Simulation summary

Rh2Co (C2/m), +0.75% uniaxial strain along [010]
functional: PBEsol
remark: doubtful
net magnetic moment μ: 0.81 Bohr magnetons per atom

W₂CrMn₃ (R3̄m)
functional: LDA
net magnetic moment μ: 0.00 Bohr magnetons per atom